Calculated properties

| compound | space group | theory | valence band edge splitting ΔE_v between spin channels [eV] | energy of the other spin channel's band edge above the conduction band minimum [eV] |
|---|---|---|---|---|
| Ho2CuGe4O12 | P-1 | r2SCAN+U | 0.17 | 1.11 |